We ran r²SCAN+rVV10 on orthorhombic Sr3PdAs4 (Immm, no. 71) (+2.4% biaxial strain parallel to (001)) and found that its density of states within about 0.2 eV of the Fermi level is 0.219 states/eV per atom, its energy relative to the unstrained cell is 9.065 meV/atom and its mean in-plane stress, positive in tension is 2.196 GPa. We ran r2SCAN on orthorhombic Cd2Zn3S3Se2 (Imm2, no. 44) (+3% biaxial strain parallel to (010)) and found that its longest distance from S to its first shell of neighbours is 2.572 Å and its strain normal to the (010) plane is -2.294 %. When AlB2-type HfB2 (P6/mmm) is calculated with PBEsol (remark: doubtful: two programs disagree under PBEsol), the phonon-limited resistivity at 300 K is 4.7 μΩ cm. Measurements on HfB2 (P6/mmm) find a resistivity of 9 μΩ cm (hexagonal). When orthorhombic MgGa2Se4 (magnesium gallium selenide) (Cmcm, no. 63) is calculated with PBEsol, the formation energy is -0.60 eV/atom. When monoclinic In3GaS4Te2 (Cm, no. 8) is calculated with LDA, the volume is 27.3 Å³/atom. When monoclinic BeAg2I3Br (Cm, no. 8) is calculated with PET-OMAD-S (machine-learned potential), the formation energy is -0.54 eV/atom. We ran QSGW on orthorhombic SnGe4Si (Imm2, no. 44) (remark: doubtful) and found that its calculated band gap is 0.83 eV. When tetragonal AgCuCdGeSe4 (I-4, no. 82) is calculated with HSE06, the hole mass (harmonic mean over directions) is 0.240 m_e. We ran r²SCAN+SOC on tetragonal Mo2NbSi2 (P4/mbm, no. 127) and found that its volume is 14.8 Å³/atom. When trigonal InPbO3 (P-31m, no. 162) is calculated with LDA, the formation energy is -1.31 eV/atom. When MoPtGe (P21/m) is calculated with HSE06, the density of states within about 0.2 eV of the Fermi level is 0.380 states/eV per atom. We ran MS0 on monoclinic SrH2PbO2BrCl (Cm, no. 8) and found that its volume is 19.0 Å³/atom.